Calculated properties

Crystal	Symmetry	Case	Method	Remark	Result
PdMoHf₂	Fm3̄m	(110) slab, film 11.5 angstroms in thickness	DFT-r2SCAN	-	DOS within ~0.2 eV of E_F 0.704 states/eV per atom
Ga₂La₃Ge₄	-	(001) slab, about 8 Å thick, orientation given in the ordered crystal's axes, with tin in place of the outermost gallium	GAM	-	DOS within ~0.2 eV of E_F 0.433 states/eV per atom
FeNiCu2	P4mm	-	DFT (LDA)	-	DOS within ~0.2 eV of E_F 0.751 states/eV per atom; Fermi velocity averaged over the Fermi surface 3.629 10⁵ m/s; near-E_F spin polarization -38.92 %; maximum local spin moment 2.411 μ_B
Mg₂BaGe₂	-	(100) slab, approximately 9 Å thick	optB86b-vdW	-	DOS within ~0.2 eV of E_F 0.318 states/eV per atom
Cu₉Ag	P4/m	(101) slab, film 12.2 angstroms in thickness	DFT-PBEsol	doubtful	DOS within ~0.2 eV of E_F 0.297 states/eV per atom
BaAsF	Cmcm	(001) slab, film 10.8 angstroms in thickness	DFT-r2SCAN	-	DOS within ~0.2 eV of E_F 0.170 states/eV per atom
MgYPdAu	-	(110) film, about 12 Å thick, with Zn for the outermost Au	DFT-HSE06	-	DOS within ~0.2 eV of E_F 0.529 states/eV per atom
hcp Ba	P6₃/mmc	-	DFT-r2SCAN	-	DOS within ~0.2 eV of E_F 1.597 states/eV per atom; Fermi velocity averaged over the Fermi surface 2.533 10⁵ m/s
NiCu2Al3	P4/mmm	(101) surface, 11.2 Å film	DFT-r2SCAN	-	DOS within ~0.2 eV of E_F 0.325 states/eV per atom
Cu₂Pd₂Ba₃	C2/m	(010) slab, film 10.9 angstroms in thickness	HISS	-	DOS within ~0.2 eV of E_F 0.431 states/eV per atom
Au₄Y₂Mg₃	P3̄m1	(101̄0) slab, film 16.4 angstroms in thickness	DFT-PBEsol	doubtful: the cells may differ in a second way, such as a distortion that only some of them made, so their differences needn't come from the stated change	DOS within ~0.2 eV of E_F 0.505 states/eV per atom
SrRhBi	P21/m	(010) surface, 11.3 Å film	DFT-r2SCAN	-	DOS within ~0.2 eV of E_F 0.593 states/eV per atom
PtTi₆Ge₂	P6̄2m	-	DFT-PBEsol	-	DOS within ~0.2 eV of E_F 0.911 states/eV per atom; Voigt–Reuss–Hill shear modulus 69.57 GPa; isotropic Young's modulus in the Voigt–Reuss–Hill (VRH) scheme 180.4 GPa; elastic constant C11 248.1 GPa; elastic constant C12 102.8 GPa; elastic constant C13 117.4 GPa
Al₂CoRu₂	I4/mmm	-	DFT-HSE06	-	DOS within ~0.2 eV of E_F 0.139 states/eV per atom; near-E_F spin polarization 83.53 %; maximum local spin moment 2.454 μ_B
Al₂Au₂Sr	P4/nmm	(100) slab, film 4.4 angstroms in thickness	DFT-PBEsol	doubtful	DOS within ~0.2 eV of E_F 0.534 states/eV per atom
La₂BaSe₃	P3̄m1	(101̄0) slab, film 11.3 angstroms in thickness	DFT-PBEsol	-	DOS within ~0.2 eV of E_F 0.645 states/eV per atom
Zn₄Rh₂Y	P4₂/mnm	(100) slab, film 11.0 angstroms in thickness	DFT-HSE06	-	DOS within ~0.2 eV of E_F 0.257 states/eV per atom
BaAgBi	P-6m2	(11-20) surface, 9.7 Å film	vdW-DF2	-	DOS within ~0.2 eV of E_F 0.157 states/eV per atom
AlAg₅	P6̄2m	(101̄0) slab, film 12.8 angstroms in thickness	HSEsol	doubtful	DOS within ~0.2 eV of E_F 0.236 states/eV per atom
CuSr₂Ge₂	-	(010) slab, about 9 Å thick, orientation given in the ordered crystal's axes, with sodium in place of the outermost strontium	DFT-PBEsol	-	DOS within ~0.2 eV of E_F 0.429 states/eV per atom
VNiGa	I4mm	(110) surface, 11.3 Å film	DFT-r2SCAN	-	DOS within ~0.2 eV of E_F 0.847 states/eV per atom
AlCuCa	Pnma	(100) slab, film 10.5 angstroms in thickness	r2SCAN+D3(BJ)-ATM	-	DOS within ~0.2 eV of E_F 0.401 states/eV per atom
Ru₅Hf₄Y	P4/mmm	(110) slab, film 6.9 angstroms in thickness	DFT-r2SCAN	-	DOS within ~0.2 eV of E_F 0.832 states/eV per atom
Zn₃Au₃Ca	P6₃/m	(0001) slab, film 4.2 angstroms in thickness	DFT-PBEsol	doubtful	DOS within ~0.2 eV of E_F 0.279 states/eV per atom